First-principles data

With r²SCAN+rVV10, we obtain for (3-aminopropyl)triethoxysilane adsorbed on Si(100)-(2×1), with one H on each dimer atom (coverage 0.42 per nm², intact) (remark: not checked against measurements) an adsorption energy E$_{ads}$ (negative = exothermic) of -0.64 eV.
Calculations on atomic N adsorbed on α-cristobalite SiO2(101) with 4.9 single silanols per nm² (coverage 0.61 per nm²) with HSE06-D3//r²SCAN+rVV10 (remark: the same calculation in r2SCAN+rVV10 missed its lab check; at best metastable, as a reacted form is lower in r2SCAN+rVV10; a bond of the surface opens) yield an adsorption energy E$_{ads}$ (negative = exothermic) of -0.33 eV and an adsorption energy with respect to 1/2 N$_2$(g) of 4.58 eV.
With r²SCAN+rVV10, we obtain for Hf(NEtMe)4 adsorbed on hydroxylated α-Al2O3(0001), with 15.3 bridging OH per nm² (coverage 0.73 per nm², intact) (remark: not checked against measurements) an adsorption energy E$_{ads}$ (negative = exothermic) of -1.09 eV.